Computed values

Q: What does r2SCAN+rVV10//rev-vdW-DF2 give for the reaction SiIN(C(CH3)(NCH3))(CH3)* → SiN(C(CH3)(NCH3))(CH3)* + I* on Ni-terminated δ-Ni2Si(100) (axes b < a < c) (remark: the same calculation in rev-vdW-DF2 missed its lab check; an adsorbate has partly split)?
A: The forward barrier Ea,fwd, referenced to the adsorbed reactant is 0.06 eV.

Task: estimate the optB88-vdW//rev-vdW-DF2 result for the reaction Al(CH3)F* → AlF* + CH3* on Al/Co-terminated CoAl(110) (remark: the same calculation in rev-vdW-DF2 missed its lab check).
Answer: forward barrier Ea,fwd, referenced to the adsorbed reactant 0.35 eV

Task: estimate the RPBE//rev-vdW-DF2 result for the fragmentation of surface-bound MoO(NH₂)(OH) into surface-bound MoO(NH₂) and OH on the (001) face of beta-Mo₂N terminated by molybdenum and nitrogen.
Answer: forward barrier Ea,fwd, referenced to the adsorbed reactant 0.38 eV

Task: estimate the rev-vdW-DF2 result for CH₃C* → CH₂C* + H* on Al/Ni-terminated NiAl(110) (remark: this method missed its lab check).
Answer: forward barrier Ea,fwd, referenced to the adsorbed reactant 0.85 eV